Simulation summary

According to r²SCAN, Ra4BiAsO [P4/nmm] has a volume of 40.0 Å³ per atom.